Computed values

tetragonal CaYGaO4 (I4mm, no. 107) by GGA-PBE => electron effective mass 0.63 electron masses
calcite-type scandium borate, -2% (11-20) biaxial strain by GGA-PBE => electron effective mass 1.45 electron masses
rhombohedral YScBi2O6 (R3, no. 146) by LDA => electron effective mass 0.96 electron masses
Pb2MgSe2Te (P-3m1), +2.4% uniaxial strain along [0001], other dimensions held by GGA-PBEsol => electron effective mass 0.21 electron masses
rhombohedral MnMgSe2 (R3m, no. 160) by GGA-PBEsol (remark: not the ground state) => electron effective mass 3.04 electron masses
monoclinic GeCSe4 (Cc, no. 9) by optB86b-vdW => electron effective mass 1.26 electron masses
rhombohedral ScInGa2O6 (R3, no. 146) by GGA-PBEsol => electron effective mass 0.29 electron masses
Ta2O5 (Pmmn), +1.5% uniaxial strain along [010], other dimensions held by GGA-PBE (remark: doubtful) => electron effective mass 0.46 electron masses
tetragonal Pb2HfSnO6 (P4/mmm, no. 123) by LDA => electron effective mass 0.28 electron masses
rhombohedral ordered Si0.5Ge0.5 (R-3m, no. 166), +1.5% strain applied along the [0001] axis by revPBE => electron effective mass 0.19 electron masses
matlockite-type SrFCl, -1.2% (001) biaxial strain by revPBE => electron effective mass 0.56 electron masses
monoclinic YSc4GaN6 (Cm, no. 8) by GGA-PBEsol => electron effective mass 0.23 electron masses